| Formula | Case | Functional | Remark | Result |
|---|---|---|---|---|
| Si–N bond cleavage in the silicon oxynitride cluster model Si(NHSiH3)(OSiH3)(OH)-NHSiH3 by F⁻ in aqueous solution | associative pathway, 3 additional explicit waters, etchant concentration 1 mol/L | PBE0-D3(BJ)/SMD//B3LYP-D4 | this method missed its lab check | ΔG of the reactant complex vs. separated reactants (25 °C) 19.7 kJ/mol; G(TS1) − G(separated reactants) for Si–F formation at 25 °C 46.5 kJ/mol; G(first intermediate, adduct) − G(separated reactants) at 25 °C 27.2 kJ/mol; Gibbs energy ΔG of transition state 2 (transfer of hydrogen) relative to the infinitely separated reactants at 25 °C 65.7 kJ/mol; ΔG of the second intermediate vs. separated reactants (adduct, 25 °C) 63.1 kJ/mol; ΔG(TS3, Si–N cleavage + H transfer) vs. separated reactants at 25 °C 61.4 kJ/mol |
| reaction in which peracetic acid oxidizes the Ge–Sn bond of the GeSn model cluster GeF3–SnH3 in water | explicit solvation by 3 extra waters, 1 molar etchant, oxidation in more than one elementary step | PBE0-D3(BJ)/SMD//B3LYP-D4 | this method missed its lab check | ΔG of the reactant complex vs. separated reactants (25 °C) 29.4 kJ/mol; IM1 Gibbs energy minus the sum of the isolated reactant Gibbs energies (bond unbroken, T = 25 °C) 28.0 kJ/mol; Gibbs energy of the second transition state relative to the separated reactants (Sn-O forms, Ge-Sn breaks and H transfer, 25 °C) 74.2 kJ/mol; Gibbs energy of the second reaction intermediate referenced to the infinitely separated reactants (after bond scission, with no group in its place, 25 °C) 37.5 kJ/mol; Gibbs free energy of TS3 (H transfer) relative to the separated reactants at 25 °C 71.6 kJ/mol; Gibbs energy of the third intermediate relative to the separated reactants (with the bond broken and nothing in its place, 25 °C) 33.3 kJ/mol |
| the aqueous cleavage of the Si-H bond of SiH(SiH3)2-H (a cluster model of silicon) by HCl | 3 further explicit waters, etchant at 1 mol/L, its parts already together, direct path with no adduct | ωB97M-V/SMD//B3LYP-D4 | this method missed its lab check | ΔG of the reactant complex vs. separated reactants (25 °C) 29.6 kJ/mol; transition-state Gibbs energy with respect to the separated reactants at 25 °C (Si-Cl bond forming, Si-H bond breaking, 2 hydrogen transfers) 106.0 kJ/mol; ΔG of the product complex vs. separated reactants (25 °C) -18.2 kJ/mol |
| Si–O bond cleavage by H3PO4 in the low-k organosilicate cluster model Si(CH3)2(OH)-OSiH3 in aqueous solution | reactants plus 3 explicit H2O, etchant conc. 1 M, direct non-adduct route | ωB97M-V/C-PCM//B3LYP-D4 | this method missed its lab check | ΔG of the reactant complex vs. separated reactants (25 °C) 17.3 kJ/mol; free-energy barrier from the separated reactants for forming one Si–O bond and cleaving another Si–O bond with 2 hydrogen transfers at 25 °C 100.4 kJ/mol; ΔG of the product complex vs. separated reactants (25 °C) 15.4 kJ/mol |